Simulation summary

RPBE on r²SCAN geometries run on ruthenium aluminide (Pm-3m), vacancy-assisted Ga migration, on Ru's site, paired with a vacancy of Ru, rich limits set by the pure elements or spontaneous vacancies, ignoring other compounds (remark: the same calculation in r2SCAN missed its lab check; an upper bound; diffusion in real samples may be far faster) finished: Ru-rich activation energy for diffusion via equilibrium vacancies = 3.63 eV, Al-rich activation energy for diffusion via equilibrium vacancies = 2.36 eV